DFT results

clean (0001)-oriented α-Al2O3 slab, ligand transfer O* + PCl3 → O-PCl2* + Cl*, which hands Cl to a top Al atom (originally bonded to 3 O), surface unit cell of 1.37 nm²
functional: HSE06-D3(BJ)//r²SCAN+rVV10
remark: not checked against measurements; other bonds change too
energy of the product relative to the separated reactants: -4.93 eV